* La(001) on Mo2C(101) (ζ-Fe2N structure): r2SCAN+rVV10 (remark: this method failed its lab check) work of interfacial separation per unit area 3.22 J m⁻², W_adh (upper limit 2 × metal surface energy) 1.78 J m⁻², angle of contact 0 deg